First-principles data

r²SCAN+rVV10 run on Ba2Ni2Cu (R-3m) finished: net spin moment = 0.00 Bohr magnetons per atom
r2SCAN run on Fe5Si2B (#140) finished: net spin moment = 0.00 Bohr magnetons per atom
r²SCAN+rVV10 run on Ag2TeSe2 (Cmc21) finished: net spin moment = 0.00 Bohr magnetons per atom
r2SCAN run on Cu2ZnSnTeSe3 (Cm) finished: net spin moment = 0.00 Bohr magnetons per atom
r²SCAN+rVV10 run on Zn7Al (#187) finished: net spin moment = 0.00 Bohr magnetons per atom
HSE06 run on ErVO4 (I41/amd) (remark: 4f moments left out) finished: net spin moment = 0.00 Bohr magnetons per atom
r2SCAN run on CsCr2Se4 (#10) (remark: the magnetic order is undecided) finished: net spin moment = 0.76 Bohr magnetons per atom
r2SCAN run on Ca3CoN3 (#176) (remark: the magnetic order is undecided) finished: net spin moment = 0.00 Bohr magnetons per atom
r2SCAN run on YCo3B2 (P6/mmm) finished: net spin moment = 0.00 Bohr magnetons per atom
r2SCAN run on Ag2S3 (Fdd2) finished: net spin moment = 0.00 Bohr magnetons per atom
r²SCAN+U run on Na2MnTeO6 (#146) (remark: the magnetic order is undecided) finished: net spin moment = 0.30 Bohr magnetons per atom
r2SCAN run on V2O3F3 (#1) finished: net spin moment = 0.00 Bohr magnetons per atom